First-principles data

diffusion of the interstitial C along the Σ9 (221)[1-10] symmetric tilt grain boundary in CsCl-type NiAl by r²SCAN (remark: not checked against measurements) -> barrier height for diffusive migration along [1-10] 0.66 eV, barrier height for diffusive migration along [11-4] 0.99 eV, minimum migration barrier over directions, relative to the bulk value 0.23 eV, migration barrier in the easiest direction minus the bulk's, plus the segregation energy -0.91 eV
diffusion of the pair of substitutional Al and a vacancy on Ti sites in bulk C54 TiSi2 by GGA-PBEsol (remark: not checked against measurements) -> migration barrier Em 4.23 eV